With PBE+D3(BJ), we obtain for a sheet of Sb2Te3 in R-3m (1 layer) a VBM depth below vacuum of 4.9 eV.